Calculated properties

Within HSE06, Rh on Al's site in α-Al2O3 (space group R-3c) (charge -1, spin 1/2, about C1 symmetry, nucleus: O with 3 Al at 1.82 to 1.98 Å and 1 Rh at 2.07 Å, 2.07 Å from the atom with the most spin) is found to have a ¹⁷O principal hyperfine coupling constant (smallest in magnitude) of -10.8 MHz, a ¹⁷O A-tensor eigenvalue of intermediate magnitude of -11.0 MHz, a ¹⁷O HFC principal value Aii (greatest in magnitude) of -18.7 MHz and a core correction A1c to the ¹⁷O Fermi-contact hyperfine coupling of 1.21 MHz.
Within HSE06, technetium substituting for hafnium in monoclinic HfO₂ (charge 0, spin 3/2, about C1 symmetry, nucleus: O with 1 Tc at 2.13 Å and 3 Hf at 2.15 to 2.27 Å, 2.13 Å from the atom with the most spin) is found to have a ¹⁷O principal hyperfine coupling constant (smallest in magnitude) of -0.18 MHz, a ¹⁷O A-tensor eigenvalue of intermediate magnitude of -4.89 MHz, a ¹⁷O HFC principal value Aii (greatest in magnitude) of -5.98 MHz and a core correction A1c to the ¹⁷O Fermi-contact hyperfine coupling of 1.50 MHz.